Computed values

With MACE-MPA-0 (machine-learned potential), we obtain for Os2O5 (C2/m) (remark: without LO-TO splitting) a highest Γ-point phonon frequency of 847 cm⁻¹.
Calculations on Ti2CuAl3 (Cmmm) with EAM (force field) (remark: doubtful: it relaxed to a cell whose proportions differ from the given one's by over 8%) yield a lowest zone-center optical phonon frequency (negative if imaginary) of 121.2 cm⁻¹.
Calculations on TiPdAl (P6_3/mmc) ((0001) plane strained biaxially by +2%, remaining dimensions unchanged) with HSE06 yield a DOS near E_F (about ±0.2 eV) of 0.477 states/eV per atom.
With PBEsol+D3, we obtain for ordered Cd0.25Hg0.5Zn0.25Te (P-4m2) ((110)-plane biaxial strain: -1%) a total energy per atom referenced to zero strain of 0.940 meV per atom and an avg. in-plane stress (+ = tension) of -0.456 GPa.
Calculations on ScAl3 (R-3m) (on the lattice of YAl3) with HSE06 yield a DOS near E_F (about ±0.4 eV) of 0.329 states/eV per atom.
Calculations on ordered Ga0.25Al0.75As0.25Sb0.75 (R3m) (-1.5% strain applied along the [1-100] axis) with PET-OMat-S+D3(BJ) (machine-learned potential) (remark: without LO-TO splitting) yield a highest Γ-point phonon frequency of 364 cm⁻¹.
With PBEsol, we obtain for RbMgAgTe2 (I-4m2) (remark: doubtful: two programs disagree under PBEsol) a hole effective mass m_h* harmonically averaged over directions of 0.881 m_e.
With MACE-MPA-0 (machine-learned potential), we obtain for Cu2CdSnSSe3 (Cm) (+1% strain applied along the [010] axis) (remark: without LO-TO splitting) a highest Γ-point phonon frequency of 283 cm⁻¹.
With LDA, we obtain for YTi2Mn3 (P4/mmm) a DOS near E_F (about ±0.2 eV) of 1.057 states/eV per atom, a spin polarization P close to the Fermi level of -51.28 % and a largest local spin magnetic moment μ_spin of 1.288 μ_B.
Calculations on HfZr2S3Se3 (P3m1) with rVV10 yield a lowest zone-center optical phonon frequency (negative if imaginary) of 19.72 cm⁻¹.
With r2SCAN, we obtain for Ba3Lu2Se6 (I4/mmm) an atomic volume of 33.1 Å^3/atom.
Calculations on LiTaRuGe (F-43m) with r2SCAN yield a hole effective mass m_h* harmonically averaged over directions of 0.580 m_e.
With vdW-DF-cx, we obtain for PbSnSeTe (P2_1/m) an enthalpy of formation of -0.43 eV atom⁻¹.
With PBEsol, we obtain for Ti3Rh2Pt (P4/mmm) (at the lattice parameters of Sc3Rh2Pt) a DOS near E_F (about ±0.2 eV) of 1.590 states/eV per atom, a Drude plasma energy ħω_p averaged over directions of 5.147 eV, an in-plane Drude plasma frequency of 5.368 eV, a ħω_p,c of 4.673 eV, a direction-averaged ρλ of 6.301 10⁻¹⁶ Ω m² and a basal-plane ρλ of 5.790 10⁻¹⁶ Ω m².
With PBEsol, we obtain for KTlI2 (R3m) an atomic volume of 42.3 Å^3/atom.
With HSE06, we obtain for ordered Cs0.25Rb0.25K0.5Br (P2/m) (at the lattice parameters of CsRbK2Cl4) a theoretical minimum direct band gap of 5.752 eV.
With PBEsol, we obtain for Hf2ZrGa3Al6 (Fmmm) (remark: without LO-TO splitting) a highest Γ-point phonon frequency of 339 cm⁻¹.
Calculations on KBrCl2 (R-3m) with LDA yield a CBM effective mass of 0.99 m_e.
Calculations on BaMgGa3 (I-4m2) with r2SCAN (remark: without LO-TO splitting) yield a highest Γ-point phonon frequency of 232 cm⁻¹.
Calculations on SrHgSi (P63/mmc) (+1.6% uniaxial strain along [0001]) with SOGGA yield a total energy per atom referenced to zero strain of 1.084 meV per atom.
Calculations on Na2LaBiS4 (P2/m) with PBEsol+D3(BJ) yield an atomic volume of 22.9 Å^3/atom.
With r2SCAN, we obtain for Ga6AsP3Sb2 (P1) a lowest zone-center optical phonon frequency (negative if imaginary) of 62.58 cm⁻¹.
With N12-SX, we obtain for ordered BeZn0.5Hg0.5S2 (P-42m) ((001)-plane biaxial strain: +1%) a lowest zone-center optical phonon frequency (negative if imaginary) of 68.33 cm⁻¹.
With r2SCAN, we obtain for BiSb3S4O4 (Amm2) a mean Sb–neighbor distance (4 nearest neighbors) of 2.250 Å.
With r2SCAN, we obtain for GaAlBAs3 (P3m1) (at a pressure of 2.5 GPa) an atomic volume of 19.3 Å^3/atom.
Calculations on Ir2CdAl (Cmmm) with HSE06 yield an atomic volume of 14.9 Å^3/atom.
With GW (G0W0 from HSE06), we obtain for chalcopyrite AgGaSe2 (I-42d) (+2.4% uniaxial strain along [110]) a theoretical band-gap energy of 1.69 eV. Experiment gives unstrained AgGaSe2 (chalcopyrite, I-42d) a band gap of 1.8 eV (298 K, direct).
With HSE06, we obtain for Al5Ga (Cmmm) (at the lattice parameters of Al5Si) a theoretical band-gap energy of 0.00 eV.
Calculations on Hf3TaAs (Pm-3m) with r2SCAN yield an atomic volume of 23.0 Å^3/atom.
Calculations on AuAlSSe (Pm) (at the lattice parameters of InAlSSe) with r2SCAN+D3(BJ) (remark: doubtful: a control may not isolate what it is meant to, or may not be quite as described) yield a lowest zone-center optical phonon frequency (negative if imaginary) of 14.34 cm⁻¹.
Calculations on TiNbGe2Si2 (F222) with AM05 yield an enthalpy of formation of -0.59 eV atom⁻¹.
Calculations on BaPtCd (Cmcm) with PBEsol yield a DOS near E_F (about ±0.4 eV) of 0.456 states/eV per atom and a highest zone-center phonon frequency of the computed cell of 149.4 cm⁻¹.